DFT results

Compound  Theory  Remark  Result
B6As (0001)/Ag2SeO4 (001)  r²SCAN+rVV10  -  work of separation (WoS) 4.07 J m⁻²; closest atomic contact across the interface 1.36 Å; interface dipole potential step ΔV -0.186 eV
HfSiO4 (101)/tetragonal HfO2 (100)  r²SCAN+rVV10  -  work of separation (WoS) 2.47 J m⁻²; closest atomic contact across the interface 2.03 Å; interface dipole potential step ΔV 0.362 eV
Ta2N (10-10)/GaP (110)  r²SCAN+rVV10  this method failed a lab check: work of separation  work of separation (WoS) 2.19 J m⁻²
RuB2 (001)/PtSi (011), fit 2  r²SCAN+rVV10  -  work of separation (WoS) 2.86 J m⁻²; closest atomic contact across the interface 2.08 Å; work function difference (film minus the substrate) -1.51 eV